1. elementary step C5H6* → C5H5* + H* on the Al/Rh-terminated (110) surface of RhAl: optB88-vdW//rev-vdW-DF2 (remark: not checked against measurements) reaction energy (each species adsorbed separately) 0.05 eV
2. surface dissociation step SiF3CH3* + * → SiF2CH3* + F* on Ni/Si-terminated NiSi(111): rev-vdW-DF2 (remark: not checked against measurements) reaction energy (each species adsorbed separately) -0.86 eV
3. elementary step cyclo[CH2CH2CH2CH2CH]* → cyclo[CH2CH2CH2CHCH]* + H* on the Al/Co-terminated CoAl(110) surface: rev-vdW-DF2 (remark: not checked against measurements) reaction energy (each species adsorbed separately) -0.86 eV
4. surface dissociation step AlF3* + * → AlF2* + F* on Al/Ni-terminated NiAl(110): r²SCAN+rVV10//rev-vdW-DF2 (remark: this method puts whole depositions too far uphill) reaction energy (each species adsorbed separately) 0.81 eV
5. bare Mo(110) slab, reaction Mo(NtBu)2(NMe2)2 → Mo(NtBu)2(NMe2)* + NMe2* (Mo(NtBu)2(NMe2)2 = bis(tert-butylimido)bis(dimethylamido)molybdenum) at a full inhibitor layer of aniline (bound by aniline → C6H6N* + ½ H2; 2.6 per nm²), less one molecule per cell,, supercell area of 1.54 nm²: rev-vdW-DF2//r²SCAN+rVV10 (remark: not checked against measurements; a product has no bond to the surface, and might desorb) reaction energy (from the separated reactants to the adsorbed products) -0.88 eV
6. the reaction Ru(EtCp)2* → Ru(cyclo[C(CHCH3)CHCHCHCH])(EtCp)* + H* on Ru(0001): r²SCAN+rVV10//rev-vdW-DF2 (remark: this method puts whole depositions too far uphill) reaction energy (each species adsorbed separately) -2.22 eV
7. reaction TiH(N(CH3)2)2Cl* → Ti(N(CH3)2)2Cl* + H* on Al-terminated Al3Ti(110): rev-vdW-DF2 (remark: this method puts whole depositions too far uphill) reaction energy (each species adsorbed separately) 0.28 eV
8. wz-CoO(0001) with 5.7 bridging OH nm⁻², as a model of the native oxide on cobalt, reaction Hf(OiPr)4 → Hf(OiPr)3* + OiPr* (Hf(OiPr)4 = tetraisopropoxohafnium), supercell area of 1.40 nm²: rev-vdW-DF2//r²SCAN+rVV10 (remark: not checked against measurements; this method nearly closes the oxide's gap) reaction energy (from the separated reactants to the adsorbed products) -2.09 eV
9. AlF_ads + H_ads → Al_ads + HF_ads on aluminum-terminated Al3Ta(110): RPBE//rev-vdW-DF2 (remark: this method puts whole depositions too far uphill) reaction energy (each species adsorbed separately) 1.05 eV
10. NH(a) → H(a) + N(a) on the Rh(111) surface with a preadsorbed NH layer of areal density 7.9 nm⁻², A = 1.01 nm²: RPBE//rev-vdW-DF2 (remark: not checked against measurements) reaction energy (each species adsorbed separately) 0.36 eV
11. dissociation of adsorbed CH3OH into CH3O* and H* on Si-terminated CoSi2(111): r²SCAN+rVV10//rev-vdW-DF2 (remark: not checked against measurements) reaction energy (each species adsorbed separately) -0.77 eV
12. unpassivated W(110) surface, reaction WCl4* → WCl3* + Cl* (further dissociation; following WCl5 → WCl4* + Cl*; the grafted W is bonded to four W of the surface), surface supercell of 1.13 nm²: rev-vdW-DF2//r²SCAN+rVV10 (remark: not checked against measurements; other bonds change too) reaction energy -1.48 eV
13. otherwise clean Si(001)-(2×1) with a Ge top layer, reaction SiHCl* → SiCl* + H* (decomposition of an adsorbed fragment; the group's H moves to a surface Ge atom that is bonded to its site) bridging neighbouring atoms of two dimers in one row (Ge and Ge), surface supercell of 2.36 nm²: r²SCAN+rVV10 (remark: not checked against measurements; a state with two lone dangling bonds may have a lower, spin-polarized form; the initial surface has a lower form) reaction energy 0.06 eV
14. SiClF2(ads) → SiClF(ads) + F(ads) on hexagonal MoSi2(10-11) (Si termination): optB88-vdW//rev-vdW-DF2 (remark: not checked against measurements) reaction energy (each species adsorbed separately) -0.16 eV
15. clean C54-TiSi2(001), reaction MoCp2H2 → MoH(C5H5)2* + H* (MoCp2H2 = bis(cyclopentadienyl)dihydridomolybdenum), supercell area of 1.57 nm²: r²SCAN+rVV10 (remark: not checked against measurements; a structure isn't fully relaxed; the slab has a lower form) reaction energy (from the separated reactants to the adsorbed products) -2.26 eV
16. amorphous Si3N4, surface groups: 4.3 NH2/nm² + 4.3 NH/nm², reaction [C2H3O2]* + Mo(C6H6)2 → [C2H3O2]Mo(C6H6)* + C6H6 at a full inhibitor layer of acetic acid (bound by AcOH + NH2* → C2H3O2* + NH3; 4.3 per nm²), less one molecule per cell,, supercell area of 1.16 nm²: ωB97M-V//r²SCAN+rVV10 (remark: not checked against measurements; a structure isn't fully relaxed; its edge-sharing tetrahedra may be unusually reactive; one patch of a glass that a learned potential made; the separated products may be too high; the slab has a lower form) reaction energy (from the separated reactants to the separated products) 0.09 eV